[HSE06 + spin-orbit coupling] ordered Hg0.5Cd0.5Te0.5Se0.5 (R3m): intrinsic σ/τ along the a axis at room temperature = 0.088 ×10¹⁸ per Ω m s, intrinsic σ/τ along the a axis at 600 K = 0.59 ×10¹⁸ per Ω m s, intrinsic σ/τ along the a axis at 900 K = 1.4 ×10¹⁸ per Ω m s, intrinsic c-axis conductivity per unit relaxation time (σ_c/τ) at room temperature = 0.039 ×10¹⁸ per Ω m s, intrinsic c-axis conductivity per unit relaxation time (σ_c/τ) at T = 600 K = 0.32 ×10¹⁸ per Ω m s, intrinsic c-axis conductivity per unit relaxation time (σ_c/τ) at T = 900 K = 0.86 ×10¹⁸ per Ω m s
[r2SCAN + spin-orbit coupling] Ag2HgGeTe2Se2 (Fmm2), n-type carriers (remark: The undoped crystal's own electrons and holes change the coefficient by 10 μV/K or more up to 10¹⁹ per cm³ at 300 K, up to 10¹⁹ at 600 K and up to 10²⁰ at 900 K, and the second set's often at heavier doping and lower temperature too. Those values hang on the overlap, and on giving electrons and holes the same relaxation time. r2SCAN can close a real gap. HSE06 gives these bands a gap of 0.20 eV): Seebeck coefficient (1e+18 cm⁻³ doping, 900 K) = -50 uV/K, Seebeck coefficient (1e+19 cm⁻³ doping, 900 K) = -65 uV/K, Seebeck coefficient (1e+20 cm⁻³ doping, 900 K) = -118 uV/K